DFT results

## Ba2FeO4 (P21/c), (010)-oriented surface, BaO termination above BaO
r2SCAN+U results
μ_loc (topmost Fe atoms): 3.01 μ_B

## SrMo2(PO4)3 (R-3c), (10-14) surface, ending in O over O and Mo
r²SCAN results
μ_loc (topmost Mo atoms): 1.21 μ_B